{"compound": "the second intermediate in the aqueous cleavage of the Si-N bond of SiF3-N(CH3)2 (a cluster model of SiCN) by water (helped by H3PO4)", "system": "3 further explicit waters, etchant at 1 mol/L, associative path; at this point: adduct", "method": "B3LYP-D4/C-PCM", "Si-N bond distance (bond to the leaving group) [Å]": 1.976}
{"compound": "fourth transition state in the aqueous cleavage of the Si-N bond of SiF2-NH in the ring SiF2NH(SiH2NH)3 (a cluster model of silicon nitride) by water (helped by H3PO4)", "system": "3 further explicit waters, etchant at 1 mol/L, associative path; at this point: H transfer", "method": "B3LYP-D4/C-PCM", "Si-N bond distance (bond to the leaving group) [Å]": 1.948, "absolute value of the imaginary frequency [cm-1]": 226}
{"compound": "intermediate 1 for Si-N scission in SiF3-NHSiH3 (Si3N4 cluster model) by aqueous OH⁻", "system": "6 further explicit waters, etchant at 1 mol/L, associative path; at this point: adduct", "method": "B3LYP-D4/C-PCM", "Si-N bond distance (bond to the leaving group) [Å]": 1.742, "interatomic distance between Si and O in the new bond [Å]": 1.667, "angle of the new bond relative to the bond to the leaving group [deg]": 125}
{"compound": "the second intermediate in the aqueous cleavage of the Si-N bond of Si(OSiH3)3-NHSiH3 (a cluster model of silicon oxynitride) by H2PO4⁻", "system": "3 further explicit waters, etchant at 1 mol/L, associative path; at this point: adduct", "method": "B3LYP-D4/C-PCM", "Si-N bond distance (bond to the leaving group) [Å]": 1.990}
{"compound": "an intermediate of the gas-phase ligand exchange Ni(Me-amd)2 + SiH2Cl2 → Ni(Me-amd)Cl + SiH2ClN(C(CH3)(NCH3))(CH3)", "system": "singlet, with both the old and the new bonds; Me-amd: N,N'-dimethylacetamidinate", "method": "ωB97X-D3(BJ)", "remark": "spin-contaminated", "r(Si–N) for the bond made in the reaction [Å]": 1.77, "bond order (Mayer) of the Si–N bond formed on going from reactants to products": 0.93}
{"compound": "second transition state in the aqueous cleavage of the Si-N bond of Si(NHSiH3)2(OH)-NHSiH3 (a cluster model of silicon nitride) by water (helped by acetic acid)", "system": "3 further explicit waters, etchant at 1 mol/L, associative path; at this point: Si-N breaks", "method": "B3LYP-D4/C-PCM", "Si-N bond distance (bond to the leaving group) [Å]": 2.460, "absolute value of the imaginary frequency [cm-1]": 116}
{"compound": "the second intermediate in the aqueous cleavage of the Si-N bond of Si(NH2)3-N(SiH3)2 (a cluster model of silicon nitride) by water (helped by acetic acid)", "system": "3 further explicit waters, etchant at 1 mol/L, associative path; at this point: adduct", "method": "B3LYP-D4/C-PCM", "Si-N bond distance (bond to the leaving group) [Å]": 1.777, "interatomic distance between Si and O in the new bond [Å]": 1.770, "angle of the new bond relative to the bond to the leaving group [deg]": 98}
{"compound": "third transition state in the aqueous cleavage of the Si-N bond of Si(NH2)F2-NHSiH3 (a cluster model of silicon nitride) by HF with HCl", "system": "3 further explicit waters, etchant at 1 mol/L, its parts already together, associative path; at this point: Si-O forms", "method": "B3LYP-D4/C-PCM", "Si-N bond distance (bond to the leaving group) [Å]": 1.890, "absolute value of the imaginary frequency [cm-1]": 75, "forming Si–O bond distance [Å]": 3.053, "∠(incoming group···central atom–leaving group) [deg]": 105}
{"compound": "first intermediate in the aqueous cleavage of the Si-N bond of Si(OSiH3)(NH2)2-NHSiH3 (a cluster model of silicon oxynitride) by HF with HCl", "system": "3 further explicit waters, etchant at 1 mol/L, its parts already together, associative path; at this point: adduct", "method": "B3LYP-D4/C-PCM", "Si-N bond distance (bond to the leaving group) [Å]": 1.711, "interatomic distance between Si and F in the new bond [Å]": 1.713, "angle of the new bond relative to the bond to the leaving group [deg]": 91}
{"compound": "fourth intermediate in the aqueous cleavage of the Si-N bond of Si(NH2)2F-N(SiH3)2 (a cluster model of silicon nitride) by water (helped by NH3)", "system": "3 further explicit waters, etchant at 1 mol/L, associative path; at this point: adduct", "method": "B3LYP-D4/C-PCM", "Si-N bond distance (bond to the leaving group) [Å]": 1.746, "interatomic distance between Si and O in the new bond [Å]": 1.631, "angle of the new bond relative to the bond to the leaving group [deg]": 118}
{"compound": "the first intermediate in the aqueous cleavage of the Si-N bond of Si(NH2)(OH)2-N(SiH3)2 (a cluster model of silicon nitride) by OH⁻ with N(CH3)4⁺", "system": "3 further explicit waters, etchant at 1 mol/L, its parts already together, associative path; at this point: adduct", "method": "B3LYP-D4/C-PCM", "Si-N bond distance (bond to the leaving group) [Å]": 1.782}
{"compound": "third intermediate in the aqueous cleavage of the Si-N bond of Si(OSiH3)2(NH2)-NHSiH3 (a cluster model of silicon oxynitride) by two HF", "system": "3 further explicit waters, etchant at 1 mol/L, its parts already together, associative path; at this point: adduct", "method": "B3LYP-D4/C-PCM", "Si-N bond distance (bond to the leaving group) [Å]": 1.950}
{"compound": "SiF3-NHSiH3 cluster model of silicon nitride at the fourth transition state of its aqueous Si-N bond cleavage by H3PO4", "system": "4 further explicit waters, etchant at 1 mol/L, associative path; at this point: H transfer", "method": "B3LYP-D4/C-PCM", "Si-N bond distance (bond to the leaving group) [Å]": 1.955, "absolute value of the imaginary frequency [cm-1]": 734}
{"compound": "first intermediate in the aqueous cleavage of the Si-N bond of SiF2-NH in the ring SiF2NH(SiH2NH)3 (a cluster model of silicon nitride) by water (helped by H3PO4)", "system": "3 further explicit waters, etchant at 1 mol/L, associative path; at this point: adduct", "method": "B3LYP-D4/C-PCM", "Si-N bond distance (bond to the leaving group) [Å]": 1.726, "interatomic distance between Si and O in the new bond [Å]": 1.814, "angle of the new bond relative to the bond to the leaving group [deg]": 91}
{"compound": "sixth transition state in the aqueous cleavage of the Si-N bond of SiF3-NHSiF3 (a cluster model of silicon nitride) by water (helped by H3PO4)", "system": "3 further explicit waters, etchant at 1 mol/L, associative path; at this point: Si-N breaks", "method": "B3LYP-D4/C-PCM", "Si-N bond distance (bond to the leaving group) [Å]": 2.317, "absolute value of the imaginary frequency [cm-1]": 154}
{"compound": "intermediate 1 for Si-N scission in Si(NHSiH3)2(NH2)-NHSiH3 (Si3N4 cluster model) by aqueous H2PO4⁻", "system": "3 further explicit waters, etchant at 1 mol/L, associative path; at this point: adduct", "method": "B3LYP-D4/C-PCM", "Si-N bond distance (bond to the leaving group) [Å]": 1.754, "interatomic distance between Si and O in the new bond [Å]": 1.776, "angle of the new bond relative to the bond to the leaving group [deg]": 95}